First-principles data

compound  symmetry  method  lowest Γ-point phonon frequency excluding acoustic modes (imaginary reported as negative) [cm^-1]
tetragonal MoTiC  I-4m2  SevenNet-0 (machine-learned potential)  131.9